Computed values

| crystal | space group | system | method | result |
|---|---|---|---|---|
| Sr6LaCuNi4Te4O24 | P-1 | - | r2SCAN+U | density 6.14 g/cm³; energy above the convex hull of competing phases 41 meV atom⁻¹ |
| Pt2AuSe6 | No. 12 | - | r²SCAN | density 8.97 g/cm³; energy above the convex hull of competing phases 72 meV atom⁻¹; E_coh 3.58 eV atom⁻¹; density of states at the Fermi level 0.43 per eV per atom |
| Ba5PtAuAl18 | No. 129 | - | r2SCAN, for its lowest face | surface formation energy per unit area 0.86 J/m²; work function 3.52 eV |
| Sr3Ni4 | No. 157 | - | r2SCAN+rVV10 | density 4.55 g/cm³; energy above the convex hull of competing phases 66 meV atom⁻¹; E_coh 3.60 eV atom⁻¹; density of states at the Fermi level 0.65 per eV per atom |
| YZr5N8 | Pmn21 | neutral N vacancy, N-rich | r²SCAN | energy of formation -2.72 eV |
| PtReN2 | No. 187 | rich: N | r²SCAN | surface energy of the most stable facet and termination in the N-rich limit 2.65 J/m²; Φ (lowest-energy face, lowest-energy termination, N-rich limit) 4.87 eV |
| CrSi2N4 | P63/mmc | - | r2SCAN+rVV10 | formation energy per atom -1.03 eV atom⁻¹ |
| Cd3Al2Si3P8 | No. 7 | (010) surface | r2SCAN+rVV10 | γ_surf 0.85 J/m² |